Calculated properties

AM05 gives Co3RhAs4P4 (P1) (remark: doubtful: it includes the strain energy of another functional's geometry) an enthalpy of mixing ΔH_mix from the P21/c end members RhAsP and CoAsP of 17.42 meV/atom.
LDA gives a neutral zinc vacancy (V(Zn)) in Hg2ZnO3 (Cmc21) (36-atom host supercell) (remark: doubtful: the moment doesn't fit the electron count, so bands are partly filled on this k-mesh) a total magnetic moment per cell of 0.737 μ_B and a highest spin moment of any atom of 0.149 μ_B.
r2SCAN predicts that Cu7In6 (R-3m) has a DOS within ~0.4 eV of EF of 0.287 states/eV per atom.
vdW-DF gives As substituting for Se in NaAg2TlSe2 (P-3m1) (1 in 18) (remark: doubtful: it includes the strain energy of another functional's geometry) a substitution energy of 1.55 eV.
r2SCAN predicts that a gallium atom occupying a tin lattice site (Ga(Sn)) in CaSnF6 (Fm-3m) (1/4 substitution) has a lattice parameter along the a axis of 8.408 Å, a ⟨d⟩ from the doped site to its 6 NNs of 1.899 Å and a volume change per atom of -1.303 %.
PBEsol predicts that a (100)-oriented Y2Rh2Zn surface (C2/c) (19.1 Å thick layer) has a surface energy σ of 1.47 J m⁻².
HSE06 predicts that ZnGeSe (P3m1) has a volume per atom of 19.9 Å³/atom.
PBEsol+U predicts that TiTaO4 (P2/c) has a net spin moment of 0.17 Bohr magnetons per atom.
MACE-MPA-0 (machine-learned potential) gives a tin atom occupying an antimony lattice site (Sn(Sb)) in Gd3Cu3Sb4 (I-43d) (1/16 substitution) a substitution energy of 0.64 eV.
AM05 gives a (110)-oriented tantalum monoxide surface (Pm-3m) (15.8 Å thick layer) a work function φ of 2.91 eV.
r2SCAN predicts that a neutral tin vacancy (V(Sn)) in HfNi6Sn (P4/mmm) (relative to the pure elements, supercell of 32 atoms) has an E_f of 3.08 eV.
PBEsol gives a neutral silicon self-interstitial (Si(i)) in Ba2Pt3ZnSi4 (P-4m2) (relative to the pure elements, supercell of 30 atoms) (remark: doubtful) an E_f of 1.18 eV.
PET-OMat-S (machine-learned potential) predicts that a neutral phosphorus-on-arsenic antisite (P(As)) (site 1 of 2) in ordered GaP0.75As0.25 (R3m) (relative to the pure elements, supercell of 48 atoms) has an E_f of -0.25 eV.
HSE06 predicts that H substituting for O (4-fold site) in Ba2UCuO6 (I4/m) (1 in 18) (remark: doubtful) has a theoretical largest energy gap near the Fermi level of 0.892 eV.
r2SCAN gives Co2Pd2Ni3 (R3m) a lattice parameter along the a axis of 2.583 Å, a lattice constant c of 43.88 Å, a density of 9.961 g/cm³, a nearest-neighbor distance averaged over all atoms of 2.501 Å and a closest atom–atom distance of 2.457 Å.
r2SCAN gives the (010) surface of Sr3RuC4 (C2/m) (3.7 Å film) a surface energy σ of 0.85 J m⁻².